Simulation summary

Crystal; Case; Method; Remark; Base-10 logarithm of the rate constant for desorption of the intact molecule in s⁻¹ at 150 °C
bare TiN(100) surface; "W(CO)6 adsorbed on a full inhibitor layer of aniline (bound by aniline → C6H6N* + ½ H2; 4.5 per nm²), cell footprint 1.78 nm²"; transition-state theory on optB88-vdW//r2SCAN+rVV10; "not checked against measurements; its electronic state is in doubt; with estimated vibrations"; 12.8